Σ51 (117)[1-10] symmetric tilt grain boundary in diamond-cubic Si / DFT (PBEsol) (remark: from thin grains and few k-points, so it can be tenths of an eV off; may depend on the cell's size) / calculated band gap 0.79 eV